Relaxed structures from a DFT study of the ligand transfer F* + In(CH3)3 → CH3* + InF(CH3)2, which hands CH3 to a top Zn atom (originally bonded to 4 F and 1 O) on fluorinated wurtzite ZnO(10-10), with 11.9 F per nm²

They can include metastable forms and reference structures, such as a clean host or a free molecule. Learned potentials proposed many of the starting structures, and made any amorphous part.

A slab (C3F32H9InO48Zn64), relaxed in r2SCAN+rVV10 with the first 72 atoms held:
157
Lattice="12.232 0 0 -5.4269 10.9622 0 0 0 30" pbc="T T F"
F 7.604 2.604 6
F 3.189 5.344 6
F -1.225 8.085 6
F 6.592 10.825 6
F 5.708 0.108 6.566
F 1.293 2.848 6.566
F 9.11 5.589 6.566
F 4.696 8.329 6.566
Zn 0.763 1.065 7.164
Zn 8.58 3.806 7.164
Zn 4.166 6.546 7.164
Zn -0.249 9.287 7.164
Zn 6.806 1.475 7.353
Zn 2.391 4.216 7.353
Zn -2.023 6.957 7.353
Zn 5.794 9.697 7.353
O 2.419 0.333 7.753
O 10.237 3.073 7.753
O 5.822 5.814 7.753
O 1.407 8.554 7.753
F 8.484 0.379 7.923
F 4.069 3.119 7.923
F -0.345 5.86 7.923
F 7.472 8.6 7.923
O 11.643 0.29 8.563
Zn 10.093 1.431 8.645
O 7.228 3.031 8.563
Zn 5.678 4.171 8.645
O 2.813 5.771 8.563
Zn 1.264 6.912 8.645
O -1.601 8.512 8.563
Zn -3.151 9.652 8.645
Zn 3.641 1.34 8.679
Zn -0.774 4.081 8.679
Zn 7.043 6.822 8.679
Zn 2.629 9.562 8.679
F 5.519 0.695 8.988
F 1.105 3.436 8.988
F 8.922 6.176 8.988
F 4.507 8.917 8.988
Zn 12.2 0.006 10.413
Zn 7.785 2.747 10.413
Zn 3.371 5.487 10.413
Zn -1.044 8.228 10.413
O 9.46 1.704 10.505
O 5.045 4.444 10.505
O 0.63 7.185 10.505
O -3.784 9.925 10.505
O 3.331 1.725 10.573
O -1.083 4.466 10.573
O 6.734 7.206 10.573
O 2.319 9.947 10.573
Zn 6.114 0.017 10.766
Zn 1.699 2.757 10.766
Zn -2.716 5.498 10.766
Zn 5.102 8.238 10.766
Zn 9.171 0.023 11.44
Zn 10.832 2.724 11.447
Zn 4.756 2.763 11.44
Zn 0.342 5.504 11.44
Zn 6.417 5.465 11.447
Zn -4.073 8.244 11.44
Zn 2.002 8.205 11.447
Zn -2.412 10.946 11.447
O 0.27 1.677 11.48
O 6.446 1.766 11.519
O 8.087 4.417 11.48
O 2.031 4.507 11.519
O -2.384 7.247 11.519
O 3.673 7.158 11.48
O -0.742 9.898 11.48
O 5.433 9.988 11.519
O 2.492 0.28 13.328
O 8.627 0.347 13.305
Zn 0.801 1.311 13.338
O 10.339 3.032 13.328
O 4.254 3.134 13.312
Zn 8.678 4.072 13.342
O 5.886 5.812 13.323
Zn 4.192 6.83 13.344
O 7.653 8.632 13.306
Zn -0.2 9.552 13.346
Zn 6.986 1.425 13.373
Zn 2.556 4.152 13.375
O -0.189 5.828 13.354
Zn -1.826 6.894 13.375
O 1.452 8.472 13.354
Zn 5.974 9.653 13.369
Zn 7.337 6.869 14.007
Zn 3.894 1.387 14.056
Zn 2.86 9.577 14.078
O 5.557 0.352 14.217
O 1.188 3.011 14.17
Zn -0.47 4.09 14.22
O 8.963 5.833 14.229
O 4.541 8.586 14.206
O 11.66 0.346 14.342
O 7.296 3.094 14.316
Zn 5.62 4.121 14.349
O 2.855 5.83 14.332
O -1.571 8.57 14.338
Zn 9.969 1.369 14.353
Zn -3.249 9.609 14.416
Zn 1.13 6.802 14.502
F 6.814 7.518 15.829
F 3.295 1.904 15.869
F -1.694 4.045 15.918
F 0.723 4.876 15.881
F 2.216 10.054 15.926
Zn 5.835 0.053 16.115
Zn 1.47 2.961 16.144
Zn 9.137 5.485 16.13
Zn 3.517 5.55 16.139
Zn 4.962 8.246 16.065
Zn 0.138 0.193 16.175
O 9.257 1.543 16.167
Zn 7.818 2.85 16.206
O 5.133 4.447 16.196
Zn -0.973 8.427 16.196
O -3.783 9.963 16.269
O 0.664 7.412 16.365
F -2.568 7.266 16.838
F 6.192 1.829 16.923
F 5.353 10.003 16.913
O 0.207 1.875 17.003
O 3.797 7.192 17.032
O -0.787 10.039 17.12
O 7.976 4.47 17.162
Zn 10.681 2.488 17.299
F 2.67 4.105 17.306
Zn 4.449 2.978 17.389
Zn 2.16 8.107 17.448
Zn 9.08 0.124 17.486
Zn 6.33 5.335 17.546
Zn 0.131 5.922 17.548
Zn 8.046 8.421 17.467
Zn -2.441 10.804 17.651
F 6.945 7.057 18.273
F 3.572 1.558 18.373
H -2.013 4.677 18.41
F 2.722 9.711 18.395
F 9.84 1.445 18.716
C -0.969 4.82 18.712
H -0.459 3.848 18.805
F 5.017 4.455 18.819
F 1.717 6.607 18.775
F -3.38 9.545 18.825
H 4.712 7.81 19.403
H 2.181 3.17 19.673
H -1.008 5.223 19.726
In 3.345 5.581 19.95
C 4.46 7.34 20.351
C 2.244 3.857 20.515
H 1.243 4.154 20.825
H 5.376 7.101 20.889
H 3.851 8.023 20.943
H 2.743 3.354 21.343

A slab (C3F32H9InO48Zn64), relaxed in r2SCAN+rVV10 with the first 72 atoms held:
157
Lattice="12.232 0 0 -5.4269 10.9622 0 0 0 30" pbc="T T F"
F 7.604 2.604 6
F 3.189 5.344 6
F -1.225 8.085 6
F 6.592 10.825 6
F 5.708 0.108 6.566
F 1.293 2.848 6.566
F 9.11 5.589 6.566
F 4.696 8.329 6.566
Zn 0.763 1.065 7.164
Zn 8.58 3.806 7.164
Zn 4.166 6.546 7.164
Zn -0.249 9.287 7.164
Zn 6.806 1.475 7.353
Zn 2.391 4.216 7.353
Zn -2.023 6.957 7.353
Zn 5.794 9.697 7.353
O 2.419 0.333 7.753
O 10.237 3.073 7.753
O 5.822 5.814 7.753
O 1.407 8.554 7.753
F 8.484 0.379 7.923
F 4.069 3.119 7.923
F -0.345 5.86 7.923
F 7.472 8.6 7.923
O 11.643 0.29 8.563
Zn 10.093 1.431 8.645
O 7.228 3.031 8.563
Zn 5.678 4.171 8.645
O 2.813 5.771 8.563
Zn 1.264 6.912 8.645
O -1.601 8.512 8.563
Zn -3.151 9.652 8.645
Zn 3.641 1.34 8.679
Zn -0.774 4.081 8.679
Zn 7.043 6.822 8.679
Zn 2.629 9.562 8.679
F 5.519 0.695 8.988
F 1.105 3.436 8.988
F 8.922 6.176 8.988
F 4.507 8.917 8.988
Zn 12.2 0.006 10.413
Zn 7.785 2.747 10.413
Zn 3.371 5.487 10.413
Zn -1.044 8.228 10.413
O 9.46 1.704 10.505
O 5.045 4.444 10.505
O 0.63 7.185 10.505
O -3.784 9.925 10.505
O 3.331 1.725 10.573
O -1.083 4.466 10.573
O 6.734 7.206 10.573
O 2.319 9.947 10.573
Zn 6.114 0.017 10.766
Zn 1.699 2.757 10.766
Zn -2.716 5.498 10.766
Zn 5.102 8.238 10.766
Zn 9.171 0.023 11.44
Zn 10.832 2.724 11.447
Zn 4.756 2.763 11.44
Zn 0.342 5.504 11.44
Zn 6.417 5.465 11.447
Zn -4.073 8.244 11.44
Zn 2.002 8.205 11.447
Zn -2.412 10.946 11.447
O 0.27 1.677 11.48
O 6.446 1.766 11.519
O 8.087 4.417 11.48
O 2.031 4.507 11.519
O -2.384 7.247 11.519
O 3.673 7.158 11.48
O -0.742 9.898 11.48
O 5.433 9.988 11.519
O 2.46 0.289 13.313
O 8.625 0.351 13.317
Zn 0.787 1.343 13.345
O 10.298 3.032 13.341
O 4.254 3.125 13.334
O -0.155 5.885 13.299
Zn 4.257 6.818 13.333
O 1.441 8.522 13.317
O 7.646 8.539 13.324
Zn -0.219 9.569 13.348
Zn 6.945 1.369 13.375
Zn 8.612 4.093 13.364
Zn 2.595 4.176 13.371
O 5.928 5.786 13.366
Zn -1.826 6.917 13.374
Zn 6 9.613 13.368
Zn 3.884 1.384 14.043
Zn -0.52 4.141 14.045
Zn 2.88 9.57 14.055
O 1.141 3.104 14.173
O 9.086 5.795 14.246
Zn 7.408 6.763 14.179
O 4.539 8.581 14.203
O 5.513 0.33 14.292
O 11.64 0.351 14.308
O 7.248 3.034 14.252
O 2.854 5.868 14.292
Zn 9.946 1.374 14.393
Zn 1.164 6.859 14.391
O -1.565 8.591 14.367
Zn -3.277 9.585 14.366
Zn 5.63 4.125 14.464
F 3.083 1.645 15.855
F -0.907 4.767 15.882
F 6.759 7.658 15.854
F 2.106 9.921 15.881
Zn 1.385 2.826 16.074
Zn 3.458 5.655 16.148
Zn 4.889 8.269 16.087
Zn 0.034 0.164 16.158
O 9.306 1.687 16.222
Zn 7.85 2.938 16.155
O 4.879 4.381 16.247
Zn 9.396 5.37 16.241
Zn -0.924 8.307 16.191
O -3.834 9.977 16.206
Zn 0.389 10.95 16.185
O 0.677 7.213 16.264
O 7.597 4.793 16.364
F 2.032 4.466 16.84
F 6.254 1.778 16.906
F -2.549 7.276 16.87
F 5.276 10.044 16.885
O 0.156 1.828 17.029
O 3.678 7.282 17.074
O -0.826 9.931 17.224
Zn 2.913 0.009 17.342
Zn 2.094 8.254 17.446
Zn 9.121 0.278 17.536
Zn 4.631 2.986 17.544
Zn -4.145 8.449 17.458
Zn 10.765 2.595 17.575
Zn 6.316 5.394 17.579
Zn 0.345 5.836 17.563
F 9.777 4.167 17.831
F 3.552 1.629 18.289
F 7.005 7.101 18.3
F 2.621 9.958 18.337
F -3.266 9.719 18.724
F 5.519 4.159 18.826
F 10.025 1.324 18.86
F 0.828 7.969 18.856
H 0.395 3.733 18.974
C 0.156 4.785 19.164
H 6.126 0.558 19.311
H -2.166 6.956 19.294
H -0.836 4.861 19.602
In -0.785 9.289 19.563
H 0.892 5.156 19.88
C 5.566 0.155 20.153
C -1.899 7.567 20.156
H 4.821 0.878 20.477
H -2.807 7.876 20.669
H -1.278 6.967 20.821
H 0.835 10.914 20.967

A slab (CF31H3O48Zn64), relaxed in r2SCAN+rVV10 with the first 72 atoms held:
147
Lattice="12.232 0 0 -5.4269 10.9622 0 0 0 30" pbc="T T F"
F 7.604 2.604 6
F 3.189 5.344 6
F -1.225 8.085 6
F 6.592 10.825 6
F 5.708 0.108 6.566
F 1.293 2.848 6.566
F 9.11 5.589 6.566
F 4.696 8.329 6.566
Zn 0.763 1.065 7.164
Zn 8.58 3.806 7.164
Zn 4.166 6.546 7.164
Zn -0.249 9.287 7.164
Zn 6.806 1.475 7.353
Zn 2.391 4.216 7.353
Zn -2.023 6.957 7.353
Zn 5.794 9.697 7.353
O 2.419 0.333 7.753
O 10.237 3.073 7.753
O 5.822 5.814 7.753
O 1.407 8.554 7.753
F 8.484 0.379 7.923
F 4.069 3.119 7.923
F -0.345 5.86 7.923
F 7.472 8.6 7.923
O 11.643 0.29 8.563
Zn 10.093 1.431 8.645
O 7.228 3.031 8.563
Zn 5.678 4.171 8.645
O 2.813 5.771 8.563
Zn 1.264 6.912 8.645
O -1.601 8.512 8.563
Zn -3.151 9.652 8.645
Zn 3.641 1.34 8.679
Zn -0.774 4.081 8.679
Zn 7.043 6.822 8.679
Zn 2.629 9.562 8.679
F 5.519 0.695 8.988
F 1.105 3.436 8.988
F 8.922 6.176 8.988
F 4.507 8.917 8.988
Zn 12.2 0.006 10.413
Zn 7.785 2.747 10.413
Zn 3.371 5.487 10.413
Zn -1.044 8.228 10.413
O 9.46 1.704 10.505
O 5.045 4.444 10.505
O 0.63 7.185 10.505
O -3.784 9.925 10.505
O 3.331 1.725 10.573
O -1.083 4.466 10.573
O 6.734 7.206 10.573
O 2.319 9.947 10.573
Zn 6.114 0.017 10.766
Zn 1.699 2.757 10.766
Zn -2.716 5.498 10.766
Zn 5.102 8.238 10.766
Zn 9.171 0.023 11.44
Zn 10.832 2.724 11.447
Zn 4.756 2.763 11.44
Zn 0.342 5.504 11.44
Zn 6.417 5.465 11.447
Zn -4.073 8.244 11.44
Zn 2.002 8.205 11.447
Zn -2.412 10.946 11.447
O 0.27 1.677 11.48
O 6.446 1.766 11.519
O 8.087 4.417 11.48
O 2.031 4.507 11.519
O -2.384 7.247 11.519
O 3.673 7.158 11.48
O -0.742 9.898 11.48
O 5.433 9.988 11.519
O 2.488 0.276 13.326
O 8.62 0.357 13.301
Zn 0.797 1.306 13.337
O 10.338 3.036 13.341
O 4.27 3.156 13.31
Zn 8.663 4.064 13.341
O -0.193 5.825 13.349
O 5.889 5.808 13.323
O 7.652 8.631 13.302
Zn -0.205 9.55 13.344
Zn 6.974 1.436 13.378
Zn 2.574 4.171 13.381
Zn 4.2 6.828 13.351
Zn -1.831 6.886 13.371
O 1.446 8.466 13.352
Zn 5.969 9.641 13.373
Zn 3.877 1.412 14.03
Zn 7.319 6.877 14.016
Zn 2.874 9.573 14.038
O 5.533 0.358 14.193
O 1.21 3.004 14.157
Zn -0.451 4.076 14.208
O 8.949 5.835 14.22
O 4.54 8.583 14.224
O 11.667 0.333 14.343
Zn 9.98 1.354 14.35
O 7.282 3.101 14.327
O -1.583 8.568 14.326
Zn 5.601 4.143 14.408
O 2.885 5.832 14.362
Zn -3.264 9.614 14.416
Zn 1.157 6.782 14.469
F 0.768 4.892 15.815
F 6.785 7.578 15.82
F 3.352 1.916 15.858
F 2.133 10.04 15.859
F -1.618 4.127 15.976
Zn 5.727 0.101 16.094
Zn 1.537 2.936 16.13
Zn 9.088 5.46 16.101
Zn 4.935 8.235 16.112
Zn 0.151 0.175 16.18
O 9.281 1.545 16.163
Zn 7.809 2.818 16.208
O 5.146 4.506 16.247
Zn 3.538 5.588 16.225
Zn -1.039 8.424 16.183
O -3.778 9.932 16.283
O 0.626 7.409 16.359
F -2.56 7.219 16.842
F 6.185 1.822 16.895
F 5.342 10.015 16.934
O 0.22 1.883 16.952
O 3.601 7.311 17.008
O -0.771 9.999 17.145
O 8.073 4.397 17.203
Zn 2.067 8.401 17.183
Zn 10.711 2.524 17.253
F 2.667 4.095 17.3
Zn 0.141 5.894 17.426
Zn 4.444 2.988 17.513
Zn 8.025 8.371 17.47
Zn 9.135 0.199 17.551
Zn 6.406 5.173 17.702
Zn -2.445 10.744 17.697
F 6.937 6.99 18.247
F 2.623 9.845 18.349
F 3.49 1.508 18.357
F 9.915 1.533 18.723
H -1.679 4.716 18.709
F -3.377 9.459 18.833
H -0.089 3.891 18.893
F 5.35 4.056 18.864
C -0.602 4.859 18.858
H -0.482 5.322 19.838
